Formula & Symmetry & Functional & Remark & Mixing energy relative to SrIn$_{2}$S$_{4}$ and SrGa$_{2}$S$_{4}$ in the I422 structure [meV/atom] \\
\hline
GaIn$_{3}$Sr$_{2}$S$_{8}$ & P222, No. 16 & LDA & doubtful: it includes the strain energy of another functional's geometry & 7.222 \\